Simulation summary

crystal, symmetry, functional, V/N [Å3/atom]
VFeCoO₅, #2, r2SCAN+U, 11.3
Pb₄AuCs₃, #59, r²SCAN, 45.7